First-principles data

| crystal | system | theory | remark | result |
|---|---|---|---|---|
| (101) surface of α-cristobalite SiO₂ with a single-silanol density of 4.9 nm⁻² | surface O atom (bonded to Si, and to Mo of the adsorbate; 0.2 Å above the adsorbate-free surface's top heavy atom) beside the adsorbed product of the step O-H* + Mo(NtBu)2(NMe2)2 → O-Mo(NtBu)(NHtBu)(NMe2)2*, coverage 0.61 per nm² | PBEsol ΔSCF on r2SCAN+rVV10 geometries | its lab check passed, but had no case like this; the product may have lower forms | BE(O 1s) relative to E_vac of the surface prior to adsorption (single-line experimental calibration) 535.72 eV; O 1s CLS relative to the substrate component -2.22 eV |
| OH-terminated amorphous HfO₂ (6.7 OH nm⁻²) | surface O atom (bonded to H and Hf, and to Zr of the adsorbate; donating an H bond to O; level with the adsorbate-free surface's top heavy atom) beside intact adsorbed Zr(NMe2)4, coverage 0.84 per nm² | PBEsol ΔSCF on r2SCAN+rVV10 geometries | its lab check passed, but had no case like this; one small patch, and a learned potential made the glass; at best metastable, as a reacted form is lower; a bond of the surface opens | BE(O 1s) relative to E_vac of the surface prior to adsorption (single-line experimental calibration) 535.38 eV; O 1s CLS relative to the substrate component 0.87 eV |
| a-Al₂O₃ (7.2 F/nm²) | surface O atom (bonded to 2 Al, and to Hf of the adsorbate; 1.7 Å below the adsorbate-free surface's top heavy atom) beside reacted HfCl4 (split into Cl3Hf (on F and O) and Cl (on Al)), coverage 0.90 per nm² | r2SCAN ΔSCF on r2SCAN+rVV10 geometries | its lab check passed, but had no case like this; one small patch, and a learned potential made the glass; the surface is metastable, as it has a lower form; other products may be lower | BE(O 1s) relative to E_vac of the surface prior to adsorption (single-line experimental calibration) 537.95 eV; O 1s CLS relative to the substrate component 0.23 eV; initial-state component of the O 1s binding energy shift with respect to the substrate line 0.32 eV; final-state contribution to the O 1s core-level shift relative to the substrate peak -0.09 eV |